crystal & symmetry & theory & refractive index at long wavelengths & electronic permittivity & refractive index at 589 nm & birefringence at long wavelengths & birefringence at 589 nm & Abbe number \\
\hline
Cu$_2$U$_3$O$_8$(CO$_3$)$_2$(OH)$_2$·4H$_2$O & P$\bar{1}$ & r2SCAN+rVV10 shifted to the HSE06 gap & 1.79 & 3.19 & 1.82 & 0.078 & 0.081 & 30 \\